Simulation summary

At the rev-vdW-DF2 level, CH3CH2CHC* dissociation to CH3CHCHC* + H* at the (100) surface of rhodium shows a C–H distance in the transition state, breaking bond of 1.38 Å, a magnitude of the TS imaginary frequency with the slab atoms held fixed of 498 cm⁻¹, a net Bader charge of the adsorbate at the transition state of -0.31 e and a ZPE difference between transition state and initial state of -0.14 eV.
According to rev-vdW-DF2, the reaction Mo(PhMe)2* → Mo(cyclo[C(CH2)CHCHCHCHCH])(PhMe)* + H* on Mo(110) precovered with 9.1 H per nm² (surface cell area 1.75 nm²) has a C–H distance in the transition state, breaking bond of 1.46 Å, a magnitude of the TS imaginary frequency with the slab atoms held fixed of 923 cm⁻¹, a net Bader charge of the adsorbate at the transition state of -0.76 e and a ZPE difference between transition state and initial state of -0.16 eV.
At the rev-vdW-DF2 level, the reaction Ir(CH2CHCHCH2)(Cp)* → Ir(cyclo[CCHCHCHCH])(CH2CHCHCH2)* + H* on Ir(211) precovered with 7.7 NH per nm² (1.82 nm² cell) shows a C–H distance in the transition state, breaking bond of 1.55 Å, a magnitude of the TS imaginary frequency with the slab atoms held fixed of 850 cm⁻¹, a net Bader charge of the adsorbate at the transition state of -0.19 e and a ZPE difference between transition state and initial state of -0.22 eV.
According to rev-vdW-DF2, the reaction Ru(C6H6)(chd)* + O* → Ru(cyclo[CH2CHCHCHCHCH])(C6H6)* + OH* on Ru(10-11) (chd: 1,3-cyclohexadiene) has a C–H distance in the transition state, breaking bond of 1.41 Å, a length of the forming H-O bond in the transition state of 1.23 Å, a magnitude of the TS imaginary frequency with the slab atoms held fixed of 1369 cm⁻¹, a net Bader charge of the adsorbate at the transition state of -0.91 e and a ZPE difference between transition state and initial state of -0.23 eV.